When monoclinic (P21/c) ZrO2 with Al on 3.12% of the cation sites and V on 3.12% of the cation sites (stress-free, one quasi-random Zr30AlVO64 cell) is calculated with r2SCAN+rVV10, the mean Z* of Al is 3.52 e, the mean Z* of Zr is 5.31 e, the mean Z* of V is 5.49 e and the mean Z* of O is -2.63 e.